bare anatase TiO2(101), surface Ti atom (bonded to 5 O, and to Cl of the adsorbate; 0.8 Å below the adsorbate-free surface's top heavy atom) beside intact adsorbed SiMe3Cl, coverage 0.86 per nm² by r2SCAN ΔSCF on r2SCAN+rVV10 geometries (remark: its lab check passed, but had no case like this; its calibration, in a metal, may not carry over; at best metastable, as a reacted form is lower; less sure for a transition metal in a compound) -> core-level Ti 2p3/2 binding energy (from the vacuum level of the adsorbate-free surface, calibrated to one measured line) 463.34 eV
Si$_{0.5}$Ge$_{0.5}$(100)-(2×1):H with one H per dimer atom, Ti atom (in Cl3Ti; bonded to 3 Cl, and to Si of the surface) of the adsorbed product of the step Si-H* + TiCl4 → Si-TiCl3* + HCl, surface concentration Γ = 0.82 nm⁻² by PBEsol ΔSCF on r2SCAN+rVV10 geometries (remark: its lab check passed, but had no case like this; one random arrangement of the alloy; its calibration, in a metal, may not carry over; the product may have lower forms; less sure, as electrons probably drifted into a level that the hole pulls down; less sure for a transition metal in a compound) -> core-level Ti 2p3/2 binding energy (from the vacuum level of the adsorbate-free surface, calibrated to one measured line) 460.58 eV
bare (0001)-oriented cobalt surface, Ti atom (in C6H18N3Ti; bonded to 3 N, and to 2 Co of the surface) of the adsorbed product of the step Ti(NMe2)4 → Ti(NMe2)3* + NMe2*, surface concentration Γ = 1.19 nm⁻² by r2SCAN ΔSCF on r2SCAN+rVV10 geometries (remark: its lab check passed, but had no case like this; its calibration, in a metal, may not carry over; the product may have lower forms; less sure for a transition metal in a compound) -> core-level Ti 2p3/2 binding energy (from the Fermi level, calibrated to one measured line) 454.63 eV
bare (0001)-oriented titanium surface, surface Ti atom (bonded to 9 Ti, and to 2 C and 2 O of the adsorbate; 0.3 Å above the adsorbate-free surface's top heavy atom) beside reacted Mo(CO)6 (split into C4MoO4 (on Ti), C (on Ti), O (on Ti) and CO (on Ti)), surface concentration Γ = 0.84 nm⁻² by RPBE ΔSCF on r2SCAN+rVV10 geometries (remark: its lab check passed, but had no case like this; other products may be lower) -> core-level Ti 2p3/2 binding energy (from the Fermi level, calibrated to one measured line) 454.09 eV, core-level Ti 2p3/2 binding-energy shift (relative to the substrate's own line) 0.35 eV
clean (001) face of TiSi$_{2}$ in the C54 structure, surface Ti atom (bonded to 8 Si, and to Cl of the adsorbate; 0.1 Å above the adsorbate-free surface's top heavy atom; one of 2 alike) beside reacted MoCl5 (split into Cl3Mo (on Si and Ti) and 2 × Cl (on Ti)), surface concentration Γ = 0.64 nm⁻² by PBEsol ΔSCF on r2SCAN+rVV10 geometries (remark: its lab check passed, but had no case like this; the thin slab distorts; the surface is metastable, as it has a lower form; may be in another magnetic state; its calibration, in a metal, may not carry over; other products may be lower) -> core-level Ti 2p3/2 binding energy (from the Fermi level, calibrated to one measured line) 454.15 eV
amorphous HfO2 and amorphous SiO2 between TiN(001) electrodes with 1.7 more O per nm², Ti atom (bonded to 5 N at 2.05 to 2.25 Å and 1 Si at 2.87 Å; 1.9 Å from the defect's centre; in the electrode's outer plane against the amorphous SiO2) at an O vacancy (2.0 Å into the amorphous SiO2 from the electrode's outer plane) in a stack by LAK ΔSCF on r2SCAN geometries (remark: atoms' shifts narrowly missed their lab check; one small model of the interface; the stack has a lower, rebuilt form) -> core-level Ti 2p3/2 binding energy (from the Fermi level, calibrated to one measured line) 455.52 eV, core-level Ti 2p binding-energy shift (relative to the mean line inside the electrode without the defect) 0.52 eV
monoclinic HfO2(001) between TiN(111) electrodes, Ti atom (bonded to 4 N at 2.05 to 2.11 Å and 1 O at 2.23 Å; bonded to the added N; in the electrode's outer plane) at interstitial N (1.4 Å outside the electrode's outer plane) in a stack by PBEsol ΔSCF on r2SCAN geometries (remark: atoms' shifts narrowly missed their lab check; one small model of the interface) -> core-level Ti 2p3/2 binding energy (from the Fermi level, calibrated to one measured line) 455.12 eV, core-level Ti 2p binding-energy shift (relative to the mean line inside the electrode without the defect) -0.52 eV, initial-state part of the Ti 2p shift (relative to the mean line inside the electrode without the defect) -0.45 eV, final-state (screening) part of the Ti 2p shift (relative to the mean line inside the electrode without the defect) -0.07 eV
monoclinic HfO2(001) between Ti3AlC(001) electrodes, Ti atom (bonded to 1 C at 2.13 Å, 4 Al at 2.68 to 3.00 Å and 1 Hf at 3.19 Å; 2.9 Å from the defect's centre; in the electrode's outer plane) at F on O's site (2.7 Å into the monoclinic HfO2(001) from the electrode's outer plane) in a stack by PBEsol ΔSCF on r2SCAN geometries (remark: atoms' shifts narrowly missed their lab check; one small model of the interface; atoms move off their sites; the stack's own moments are left out) -> core-level Ti 2p3/2 binding energy (from the Fermi level, calibrated to one measured line) 454.71 eV, core-level Ti 2p binding-energy shift (relative to the mean line inside the electrode without the defect) 0.13 eV, initial-state part of the Ti 2p shift (relative to the mean line inside the electrode without the defect) 0.27 eV, final-state (screening) part of the Ti 2p shift (relative to the mean line inside the electrode without the defect) -0.14 eV
clean TiN(100), surface Ti atom (bonded to 5 N, and to Cl of the adsorbate; level with the adsorbate-free surface's top heavy atom; one of 3 alike) beside intact adsorbed WOCl4, surface concentration Γ = 0.86 nm⁻² by RPBE ΔSCF on r2SCAN+rVV10 geometries (remark: its lab check passed, but had no case like this; its calibration, in a metal, may not carry over) -> core-level Ti 2p3/2 binding energy (from the Fermi level, calibrated to one measured line) 455.01 eV
0.25 ML O(fcc)/Ir(111)-(2×2), Ti atom (bonded to 4 O, and to O of the surface) of intact adsorbed Ti(OMe)4, surface concentration Γ = 0.98 nm⁻² by r2SCAN ΔSCF on r2SCAN+rVV10 geometries (remark: its lab check passed, but had no case like this; its calibration, in a metal, may not carry over; a bond of the surface opens; less sure for a transition metal in a compound) -> core-level Ti 2p3/2 binding energy (from the Fermi level, calibrated to one measured line) 455.85 eV